{"compound": "(100)-oriented CoPt₄Ni₄ surface", "space_group": "I4/mmm", "system": "11.9 Å thin film", "method": "DFT (r2SCAN)", "average nearest-neighbor distance ⟨d_NN⟩ [Å]": 2.542, "slab thickness between the outermost nuclei [Å]": 10.57, "minimum distance between any two atoms [Å]": 2.363}
{"compound": "(010)-oriented Ag₂HgGeS₃Se surface", "space_group": "Cm", "system": "15.9 Å thin film", "method": "hybrid DFT (HSE06)", "theoretical bandgap [eV]": 1.69}